GeO2 glass, one H2O molecule by transition-state theory on rev-vdW-DF2 on r2SCAN+rVV10 geometries (remark: not checked against measurements; a learned potential made the glass; uncertain by an order of magnitude or more; a real film may be far more permeable; in some cells what the saddle joins is unconfirmed, or one of the path's saddles is unconfirmed, so the barrier may be too low, or a lower path may be missing, or the gas only turns or shifts at the saddle) -> log₁₀[P/(mol m⁻¹ s⁻¹ Pa⁻¹)] for the dilute gas at 200 °C, 5-cell median -16.4, log₁₀[P/(mol m⁻¹ s⁻¹ Pa⁻¹)] for the dilute gas at 400 °C, 5-cell median -16.1
GeSe2 glass, one N2 molecule by transition-state theory on rev-vdW-DF2 on r2SCAN+rVV10 geometries (remark: not checked against measurements; a learned potential made the glass; uncertain by an order of magnitude or more; a real film may be far more permeable; in some cells the top is approximate, as no saddle converged) -> log₁₀[P/(mol m⁻¹ s⁻¹ Pa⁻¹)] for the dilute gas at 25 °C, 5-cell median -26.9, log₁₀[P/(mol m⁻¹ s⁻¹ Pa⁻¹)] for the dilute gas at 200 °C, 5-cell median -22.3, log₁₀[P/(mol m⁻¹ s⁻¹ Pa⁻¹)] for the dilute gas at 400 °C, 5-cell median -19.9
amorphous LaAlO3, one Kr atom, at one cell's bottleneck, in a ring of 2 Al, 2 La and 4 O atoms, centred 2.11 Å from the nearest atom of the undisturbed glass, closest contact Kr to O 2.54 Å by transition-state theory on r2SCAN+rVV10 (remark: not checked against measurements; a learned potential made the glass; bonds of the glass change; a lower path may be missing; uncertain by an order of magnitude or more; a real film may be far more permeable) -> decadic logarithm of the gas permeability coefficient in mol·m⁻¹·s⁻¹·Pa⁻¹ for that cell at infinite dilution and 25 °C -92.5, decadic logarithm of the gas permeability coefficient in mol·m⁻¹·s⁻¹·Pa⁻¹ for that cell at infinite dilution and 200 °C -63.7, decadic logarithm of the gas permeability coefficient in mol·m⁻¹·s⁻¹·Pa⁻¹ for that cell at infinite dilution and 400 °C -49.2
amorphous SiOₓ with x = 1.75 (modelled as Si40O70), one triplet O2 molecule, at one cell's bottleneck, in a ring of 8 Si and 8 O atoms, centred 2.3 Å from the nearest atom of the undisturbed glass, closest contact O to O 2.65 Å by transition-state theory on r2SCAN+rVV10 (remark: not checked against measurements; the glass is a bond-switching model; the search can miss sites where the gas takes an electron or reacts; may hold only below about 10^5 Pa; uncertain by an order of magnitude or more; a real film may be far more permeable) -> decadic logarithm of the gas permeability coefficient in mol·m⁻¹·s⁻¹·Pa⁻¹ for that cell at infinite dilution and 25 °C -17.0
HfAl2O5 glass, one triplet O2 molecule by transition-state theory on PBE0-D3(BJ) on r2SCAN+rVV10 geometries (remark: not checked against measurements; a learned potential made the glass; the search can miss sites where the gas takes an electron or reacts; for the intact gas, which may also react with the glass; uncertain by an order of magnitude or more; a real film may be far more permeable; in some cells the gas is partly an ion, which semilocal DFT favours, or the barrier is only a lower bound for its path, or a lower path may be missing, or some of the gas's spin passes to the glass, or one of the path's saddles is unconfirmed, so the barrier may be too low, or what the saddle joins is unconfirmed, or the top is approximate, as no saddle converged, or another electronic state may be lower) -> log₁₀[P/(mol m⁻¹ s⁻¹ Pa⁻¹)] for the dilute gas at 25 °C, 5-cell median -84.3, log₁₀[P/(mol m⁻¹ s⁻¹ Pa⁻¹)] for the dilute gas at 200 °C, 5-cell median -59.1, log₁₀[P/(mol m⁻¹ s⁻¹ Pa⁻¹)] for the dilute gas at 400 °C, 5-cell median -46.2